Calculated properties

aluminum arsenide, Sc at the Al position; DFT-r2SCAN; distance from the Sc atom to its nearest neighbour, As (charge 0) 2.58 Å; displacement of the Sc atom from the lattice site (charge 0) 0.09 Å
zinc-blende GaAs (F-43m), Sc on Ga's site; DFT-r2SCAN; distance from the Sc atom to its nearest neighbour, As (charge 0) 2.57 Å; displacement of the Sc atom from the lattice site (charge 0) 0.14 Å